First-principles data

Formula, Space group, Case, Theory, Static relative permittivity supplied to AMSET, Effective polar phonon energy [meV]
In4S3, Pnnm, "temperature: 600, bands: hse06, carriers: electrons, doping: 19", phonons at Γ and the response to a field (r2SCAN), 24.0, 19
ordered Hg0.125Cd0.875S2, R-3, "temperature: 900, bands: hse06, carriers: electrons, doping: 19", phonons at Γ and the response to a field (r2SCAN+rVV10), 14.0, 23
Li2Ti2CoIrSi2, I-42d, "temperature: 900, bands: hse06, carriers: holes, doping: 19", phonons at Γ and the response to a field (r2SCAN), 32.3, 40
orthorhombic stannous sulfide, Pnma, "temperature: 300, bands: hse06, carriers: holes, doping: 19", phonons at Γ and the response to a field (r2SCAN+rVV10), 27.6, 32
indium(II) sulfide (InS), P6_3/mmc, "temperature: 900, bands: hse06, carriers: holes, doping: 19", phonons at Γ and the response to a field (r2SCAN), 8.2, 38
SrZrN2, R-3m, "temperature: 300, bands: hse06, carriers: electrons, doping: 19", phonons at Γ and the response to a field (r2SCAN), 178.0, 65
α-germanium(II) selenide, -, "temperature: 600, bands: hse06, carriers: electrons, doping: 19", phonons at Γ and the response to a field (r2SCAN+rVV10), 19.1, 26
BaZrN2, P4/nmm, "temperature: 300, bands: hse06, carriers: electrons, doping: 19", phonons at Γ and the response to a field (r2SCAN), 30.0, 41